Simulation summary

compound, case, functional, remark, result
clean Ru(0001), "reaction SiMe3(NMe2) → SiMe3* + NMe2* (dissociative adsorption), lateral cell area of 1.01 nm²", RPBE//r2SCAN+rVV10, not checked against measurements, "reaction energy ΔE, separated reactants → product, at the most favorable site found 0.41 eV"
*CH2CHCH(CH2)O → *CH2CCH(CH2)O + *H over Ir(100), -, optB88-vdW//rev-vdW-DF2, not checked against measurements, "surface reaction energy ΔE, each adsorbate in its own cell -0.01 eV"
the reaction H2O* → OH* + H* on Al/Cu-terminated θ-CuAl2(101), -, r2SCAN+rVV10//rev-vdW-DF2, not checked against measurements, "surface reaction energy ΔE, each adsorbate in its own cell -1.12 eV"
elementary step *Al(CH3)3Cl + *Rh(PF3)2 → *Rh(CH3)(PF3)2 + *Al(CH3)2Cl on the Rh(100) surface, -, optB88-vdW//rev-vdW-DF2, this method puts whole depositions too far uphill; a ligand is bound by another atom than usual; a bond is so stretched that an adsorbate may be little more than its pieces, "surface reaction energy ΔE, each adsorbate in its own cell -1.18 eV"
"Ge(100)-(2×1), with one OH and one H on each dimer, and every OH on the same side of the row", "etch step (*Ge)2(*GeH)Ge(OH) + HBr(g) → (*Ge)(*GeH)GeBr(OH) + *GeH (HBr breaking the Ge-Ge back bond), at the Ge that starts bonded to O at 1.80, Ge at 2.44, Ge at 2.45 and Ge at 2.52 Å, whose 2.44 Å bond breaks, 1.28 nm² cell", RPBE//r2SCAN+rVV10, not checked against measurements, relative energy of the product (separated reactants = 0) 0.20 eV
the reaction cyclo[CH2CH2CH2CH2CHCH]* → cyclo[CH2CH2CH2CHCHCH]* + H* on Al/Ru-terminated RuAl(110), -, rev-vdW-DF2, not checked against measurements, "surface reaction energy ΔE, each adsorbate in its own cell -0.45 eV"